DFT results

Compound  System  Method  Remark  Isotropic principal value of the elastic dipole (positive if it expands the crystal) (charge 0) [eV]
Si-I  vanadium interstitial, most stable configuration of each charge state  DD-r²SCAN  the spin is unsure  2.7